Formula  Space group  Theory  Result
molybdenum disulphide (MoS$_2$)  P4$_2$/mnm, No. 136  HSE12  calculated band gap 0.00 eV
Ca$_2$Zn$_4$AlGa$_3$  C222, No. 21  HSE  density of states within about 0.2 eV of the Fermi energy 0.281 states/eV per atom